First-principles data

DFT-HSE06 gives a vanadium dopant on a hafnium site in monoclinic HfO₂ (charge -2, spin 3/2, about C1 symmetry, nucleus: O with 2 Hf at 1.98 to 2.06 Å and 1 V at 2.15 Å, 2.15 Å from the atom with the most spin) a ¹⁷O hyperfine coupling (Axx + Ayy + Azz)/3 of 2.93 MHz, a ¹⁷O dipolar hyperfine coupling T (A∥ = a_iso + 2T) of -0.23 MHz, a ¹⁷O quadrupolar coupling constant CQ of -0.79 MHz, an EFG asymmetry parameter η of 0.85, a ∫(ρ↑ − ρ↓) dV over the atom's Voronoi cell of 0.032 electrons and an integrated s spin density inside the atomic PAW sphere of -0.001 electrons.
DFT-HSE06 predicts that a magnesium dopant on an aluminum site paired with a calcium dopant on an aluminum site in α-Al₂O₃ in R3̄c, no. 167 (charge -1, spin 1/2, about C1 symmetry, nucleus: O with 3 Al at 1.85 to 1.97 Å and 1 Mg at 2.21 Å, 2.16 Å from the atom with the most spin) has a ¹⁷O hyperfine coupling (Axx + Ayy + Azz)/3 of -64.4 MHz, a ¹⁷O dipolar hyperfine coupling T (A∥ = a_iso + 2T) of -71.6 MHz, a ¹⁷O quadrupolar coupling constant CQ of -6.88 MHz, an EFG asymmetry parameter η of 0.37, a ∫(ρ↑ − ρ↓) dV over the atom's Voronoi cell of 0.432 electrons and an integrated s spin density inside the atomic PAW sphere of 0.011 electrons.